[LDA] AbC/AbC-stacked SnSSe over PtSe₂ (Se, Sn and S planes from the bottom up), stacking sequence read from the bottom up, capital letters denote anions, lattice-matched by strain (remark: not checked against measurements): valence band edge Ev relative to the vacuum above the top surface = -5.712 eV, conduction band edge with respect to the vacuum level above the slab = -5.497 eV